DFT results

tantalum and nitrogen co-doped monoclinic Hf0.5Zr0.5O2 (P21/c) with cation-site and anion-site dopant fractions of 6.25% and 3.12% respectively, stress-free, one quasi-random Hf15Zr15Ta2O62N2 cell by LDA (remark: not checked against measurements) => shortest axis of the pseudocubic unit cell 5.063 Å, intermediate edge length of the pseudocubic cell 5.146 Å, longest pseudocubic lattice parameter 5.235 Å
P21/c ZrO2 co-doped with 6.25% Gd and 3.12% Si on the cation sublattice, charge-compensated by vacancies on 1.56% of O sites, stress-free, one quasi-random Zr29Gd2SiO63 cell by HSE06 (remark: not checked against measurements) => shortest axis of the pseudocubic unit cell 5.177 Å, intermediate edge length of the pseudocubic cell 5.194 Å, longest pseudocubic lattice parameter 5.363 Å
antipolar orthorhombic (Pbca) ZrO2 with Be on 9.38% of the cation sites and compensating vacancies on 4.69% of the O sites, stress-free, one quasi-random Zr29Be3O61 cell by LDA (remark: not checked against measurements) => shortest axis of the pseudocubic unit cell 5.016 Å, intermediate edge length of the pseudocubic cell 5.037 Å, longest pseudocubic lattice parameter 5.167 Å
non-polar orthorhombic (Pbcn) Hf0.5Zr0.5O2 with Ga on 12.5% of the cation sites and Ta on 12.5% of the cation sites, stress-free, one quasi-random Hf12Zr12Ga4Ta4O64 cell by r²SCAN (remark: not checked against measurements) => shortest axis of the pseudocubic unit cell 4.879 Å, intermediate edge length of the pseudocubic cell 5.158 Å, longest pseudocubic lattice parameter 5.692 Å